Calculated properties

surface-hydroxylated (0001) α-Al2O3 (areal density of bridging OH = 15.3 nm⁻²), O atom (in C4H10AlO3; bonded to O and C; accepting an H bond from O) of the adsorbed product of the step O-AlEt2* + O3 → O-AlEt(CH2CH2-OOOH)* (earlier: AlEt3 monomer binds at O-H and loses Et as C2H6), coverage 0.73 per nm²
functional: r2SCAN on r2SCAN+rVV10 geometries
remark: the product may have lower forms
Bader atomic charge q(O) in the electronic ground state: -0.57 e

cubic Y2O3 in Ia-3, #206, Al–N defect pair (Al_Y–N_O), charge -1, on the Y site with 6 O at 2.25 to 2.33 Å
functional: r²SCAN
net Bader charge of one oxygen atom located 2.3 Å from the centre of the defect: -1.56 e
net Bader charge of one oxygen atom located 2.4 Å from the centre of the defect: -1.56 e
net Bader charge of one oxygen atom located 2.6 Å from the centre of the defect: -1.57 e
mean QTAIM charge q(O) of 2 atoms 2.8 Å from the centre of the defect: -1.43 e
net Bader charge of one yttrium atom located 2.8 Å from the centre of the defect: 2.17 e
net Bader charge of one yttrium atom located 2.9 Å from the centre of the defect: 2.16 e

HfSiO4 in I4_1/amd, #141, vacancy–H defect pair (V_O–H_i), charge -3
functional: r²SCAN
net Bader charge of one oxygen atom located 2.6 Å from the center of the defect, for the higher-valued of 2 kinds of site there: -1.42 e
net Bader charge of one oxygen atom located 2.7 Å from the centre of the defect: -1.49 e
mean QTAIM charge q(O) of 2 atoms 2.9 Å from the centre of the defect: -1.50 e
net Bader charge of one silicon atom located 3.0 Å from the centre of the defect: 3.18 e
net Bader charge of one oxygen atom located 3.1 Å from the centre of the defect: -1.43 e
mean QTAIM charge q(O) of 2 atoms 3.3 Å from the centre of the defect: -1.50 e

beta-Ga2O3 in C2/m, #12, F–Sn defect pair (F_O–Sn_Ga), charge 0, on the O site with 3 Ga at 1.84 to 1.94 Å and the Ga site with 6 O at 1.94 to 2.07 Å, atom: O with 2 Ga at 1.82 to 1.83 Å and 1 Sn at 2.13 Å, 2.1 Å from the defect
functional: r²SCAN
ground-state q_Bader(O): -1.31 e
Bader charge difference Δq of O (defective minus pristine crystal): -0.01 e

low-cristobalite SiO2 (101) facet terminated by single silanols at 4.9/nm², O atom (in C7H9MgO3; bonded to C and O; one of 2 alike) of the adsorbed product of the step O-Mg(EtCp)* + O3 → O-Mg(EtCpO3)* (earlier: Mg(EtCp)2 binds at O-H and loses EtCp as EtCpH), coverage 0.61 per nm²
functional: r2SCAN on r2SCAN+rVV10 geometries
remark: the product may have lower forms
Bader atomic charge q(O) in the electronic ground state: -0.55 e
peak-to-peak variation of the initial-state oxygen 1s shift among like atoms: 0.06 eV

clean wurtzite ZnO(10-10), surface O atom (bonded to 4 Zn; level with the adsorbate-free surface's top heavy atom) beside reacted ClF3 (split into ClF2 (on O and Zn) and F (on Zn)), coverage 0.75 per nm²
functional: r2SCAN on r2SCAN+rVV10 geometries
remark: other products may be lower
Bader atomic charge q(O) in the electronic ground state: -1.25 e
Bader charge on core-ionised O, counting the hole's positive charge: -0.79 e

HfO2(-111) (monoclinic, hydroxylated, 2.3 terminal OH nm⁻² + 2.3 bridging OH nm⁻²), O atom (in C4FeO4; bonded to C, and to Hf of the surface; one of 2 alike) of the adsorbed product of the step Fe(CO)5 → Fe(CO)4* + CO, coverage 0.76 per nm²
functional: r2SCAN on r2SCAN+rVV10 geometries
remark: the product may have lower forms
Bader atomic charge q(O) in the electronic ground state: -1.22 e

orthorhombic Hf0.5Zr0.5O2 thin film between (111)-oriented TiN electrodes, with 5.6 additional oxygen atoms per square nanometer, O atom (bonded to 2 Hf at 1.99 to 2.11 Å and 2 Zr at 2.14 to 2.82 Å; 3.3 Å from the defect's centre; 3.9 Å into the orthorhombic Hf0.5Zr0.5O2 from the electrode's outer plane that the polarization points towards) at N on O's site (1.5 Å outside the electrode's outer plane that the polarization points towards) in a stack
functional: r²SCAN
remark: one small model of the interface; the oxide has a head-to-head domain wall
net atomic charge of O from Bader analysis of the ground state: -1.34 e
change in the atom's electron count on creating its core hole, for bands within about 1 eV of the Fermi level: 0.00

hydroxylated hexagonal La2O3(0001), with 10.0 OH per nm², O atom (bonded to C; accepting 3 H bonds from O) of intact adsorbed hexafluoroacetylacetone (enol), coverage 0.83 per nm²
functional: r2SCAN on r2SCAN+rVV10 geometries
remark: one of several forms of this termination; the surface is metastable, as it has a lower form; a bond of the surface opens
Bader atomic charge q(O) in the electronic ground state: -1.25 e

pristine monoclinic ZrO2(-111), O atom (bonded to O and 2 Zr of the surface) of adsorbed atomic O, coverage 0.75 per nm²
functional: r2SCAN on r2SCAN+rVV10 geometries
remark: less sure, as electrons probably drifted into a level that the hole pulls down
Bader charge on core-ionised O, counting the hole's positive charge: -0.36 e
increase in the adsorbate's Bader electron population with the core hole (an overestimate of the charge transfer): 0.73

tetragonal SnO, F–K defect pair (F_O–K_Sn), charge 0
functional: r²SCAN
mean QTAIM charge q(O) of 2 atoms 2.4 Å from the centre of the defect: -1.30 e
net Bader charge of one tin atom located 2.9 Å from the centre of the defect: 1.34 e
mean QTAIM charge q(Sn) of 2 atoms 3.0 Å from the centre of the defect: 1.33 e
net Bader charge of one oxygen atom located 3.1 Å from the centre of the defect: -1.31 e
mean QTAIM charge q(O) of 2 atoms 3.4 Å from the centre of the defect: -1.31 e
mean QTAIM charge q(Sn) of 2 atoms 3.8 Å from the centre of the defect: 1.31 e

HfZrO4 in Pc, Ta on Hf's site next to interstitial H, polar orthorhombic phase, Hf and Zr in alternate (001) planes, charge -2
functional: r²SCAN
mean QTAIM charge q(O) of 2 atoms 1.9 Å from the centre of the defect: -1.29 e
net Bader charge of one oxygen atom located 2.0 Å from the centre of the defect: -1.30 e
net Bader charge of one hafnium atom located 2.6 Å from the centre of the defect: 2.57 e
net Bader charge of one zirconium atom located 2.7 Å from the centre of the defect: 2.61 e
mean QTAIM charge q(O) of 2 atoms 2.8 Å from the centre of the defect: -1.33 e
net Bader charge of one zirconium atom located 2.9 Å from the centre of the defect: 2.43 e